| Compound | System | Theory | Remark | Doping energy per Ga atom, β-Ga2O3 source and m-HfO2 sink [eV per Ga] |
|---|---|---|---|---|
| freestanding (100)-oriented Hf0.5Zr0.5O2 thin film 6 cation layers thick, cut from the ferroelectric orthorhombic Pca2_1 phase | polar along c, Hf and Zr alternating plane by plane, 1×2 supercell, clean, 2 Ga replacing Hf and 1 missing O per 51 Å² cell, dopants placed in the subsurface cation layer of the face that had the lower vacuum level prior to doping | one-shot HSE06 on r²SCAN+rVV10 orbitals and geometries | not checked against measurements; the doped film is only metastable | 0.461 |